Computed values

Compound, Space group, System, Method, Result
Ca3TiO4 (calcium titanium oxide), "R-3m, rhombohedral", -, r2SCAN+U, calculated density 3.75 g/cm3; energy relative to competing phases 66 meV atom⁻¹
intermetallic ZrTiVMn3, "P63mc, hexagonal", "(10-13)-oriented surface, nonmagnetic calculation", DFT-PBEsol, surface energy per unit area 2.90 J m⁻²
Ge1 N4 Zr2, "Pmma, orthorhombic", -, DFT-HSE06, calculated density 5.98 g/cm3
MnTiO3F, Cc, -, r2SCAN+U, calculated bandgap energy 0.94 eV
Ga2 S1 Sb2, "P-6m2, hexagonal", -, rev-vdW-DF2, formation energy from the elements -0.05 eV atom⁻¹
ZrMoO4 (zirconium molybdenum oxide), "P21/c, monoclinic", -, DFT-r2SCAN, mean atomic volume 11.6 Å³/atom
intermetallic CoPd2Cu, "P-6m2, hexagonal", -, DFT-r2SCAN, shear modulus G 62 GPa; Young's modulus E 166 GPa
VO, P63/mmc, "double counting: following, bands: r2scan, kelvin: 600", r2SCAN+DMFT at 600 K, relative DMFT spectral weight of the magnetic ions at the poorer gap edge (taken as 0 for no gap or a gap set by a wide band) 93 %
Sb, Imma, (011) surface, r2SCAN+D4, surface energy per unit area 0.28 J m⁻²
Hf2NbO6 (hafnium niobium oxide), "P21/c, monoclinic", -, DFT-r2SCAN, energy relative to competing phases 32 meV atom⁻¹; density of states at the Fermi level 0.02 per eV per atom
intermetallic Sc2Fe2CoRu, "C2/m, monoclinic", -, DFT-r2SCAN, total magnetic moment per atom 1.04 Bohr magnetons per atom
K2VMnH6 (potassium vanadium manganese hydride), "Fm-3m, cubic", -, r2SCAN+rVV10, mean atomic volume 11.9 Å³/atom
Mo1 O7 Sb1 Y1, "P-3, trigonal", -, DFT-HSE06, calculated minimum direct band gap 3.34 eV
Mn3AlAs3, C2221, -, r2SCAN+rVV10, formation energy from the elements -0.38 eV atom⁻¹
AcFeO3 (actinium iron oxide), "Imma, orthorhombic", -, DFT-HSE06, calculated minimum direct band gap 3.75 eV
Au2HfS3 (gold hafnium sulfide), "Pm, monoclinic", -, r2SCAN+rVV10, calculated density 8.61 g/cm3; energy relative to competing phases 42 meV atom⁻¹; atomisation energy per atom 4.81 eV atom⁻¹; density of states at the Fermi level 0.11 per eV per atom